Simulation summary

transition-state theory on r2SCAN+rVV10 with PBEsol's prefactor gives a single Pt adatom at an A step (with a square microfacet) of Pd(111) (remark: this method missed its lab check on barriers; the adatom is metastable, as it's lower once it enters or rearranges the surface; the slab's magnetism may be an artefact; only a scale, as the barrier is under 3 kT) a k_terrace per path for hopping (T = 400 °C) of 1.2e+11 s⁻¹. transition-state theory on RPBE with PBEsol's prefactor predicts that an adsorbed Cr monomer at a type-B step (triangular microfacet) on Rh(111) (remark: the same calculation in r2SCAN+rVV10 missed its lab check on barriers; the search for paths was incomplete; a saddle lies slightly off the traced path; only a scale, as the barrier is under 3 kT) has a k_terrace per path for hopping (T = 250 °C) of 1.8e+11 s⁻¹ and a k_terrace per path for hopping (T = 400 °C) of 3.2e+11 s⁻¹. transition-state theory on r2SCAN+rVV10 with PBEsol's prefactor gives a lone aluminum adatom at a B step on Al(111) whose edge has cobalt in every second site (remark: this method missed its lab check on barriers; the adatom is metastable, as it's lower once it enters or rearranges the surface; the slab's magnetism may be an artefact; the clean slab's structure differs between functionals; the added element's arrangement is assumed; the prefactor is assumed, and may be tenfold off) a k_terrace per path for hopping (T = 25 °C) of 9.9e+09 s⁻¹, a k_terrace per path for hopping (T = 100 °C) of 3.5e+10 s⁻¹ and a k_terrace per path for hopping (T = 250 °C) of 1.5e+11 s⁻¹. transition-state theory on r2SCAN+rVV10 predicts that Mg adatom at a close-packed Ir(100) step (remark: this method missed its lab check on barriers) has a k_terrace per path for hopping (T = 25 °C) of 44 s⁻¹, a k_terrace per path for hopping (T = 100 °C) of 7300 s⁻¹, a k_terrace per path for hopping (T = 250 °C) of 2.5e+06 s⁻¹ and a k_terrace per path for hopping (T = 400 °C) of 6.5e+07 s⁻¹.